At the r²SCAN level, the Σ5 (310)[001] symmetric tilt coincidence-site-lattice boundary in CsCl-type NiAl with Al occupying the Ni site (antisite on the Ni sublattice, 2.0 Å from the boundary plane, areal density 1/0.78 nm⁻²) (remark: not checked against measurements) shows a segregation energy from a substitutional site in bulk NiAl (negative if bound) of -0.27 eV.
At the r²SCAN level, Mn replacing Ni at the coincidence interface of NiAl(110) with O-terminated α-quartz SiO2(0001) (substituting for Ni 1.6 Å from the interface plane, one solute atom per 1.74 nm², matched at 15:8 surface cells, rotated by 30°, SiO2 strained by 2.9% and 0.8%) (remark: not checked against measurements; an idealized interface, with no sites tried inside the SiO2; the partner has distorted) shows a segregation energy from a substitutional site in bulk NiAl (negative if bound) of -1.55 eV.
According to r²SCAN, P substituting for Al at the coincidence interface of NiAl(110) with Ru(0001) (one solute atom per 0.93 nm², matched at 8:15 surface cells, rotated by 30°, Ru strained by -0.2% and -2.2%) (remark: not checked against measurements; an idealized interface, with no sites tried inside the Ru) has a segregation energy from a substitutional site in bulk NiAl (negative if bound) (most stable site) of -0.67 eV.